DFT results

Task: estimate the HSE06 on r2SCAN geometries result for an O atom (bonded to 1 In, 1 Ga and 1 Zn; 3.26 Å from the defect) at an O vacancy holding one H (charge +1; as H on metal; the missing O was bonded to 1 Ga and 2 Zn; nearest metals Ga at 1.9 Å, Zn at 2.1 Å, Zn at 2.2 Å, Zn at 3.0 Å and Ga at 3.0 Å) in reduced-density amorphous InGaZnO4 (ρ = 5.24 g cm⁻³) (remark: such values missed their lab check; a learned potential made the glass; includes a lasting rearrangement of the glass).
Answer: nuclear quadrupole coupling constant C_Q of ¹⁷O 4.40 MHz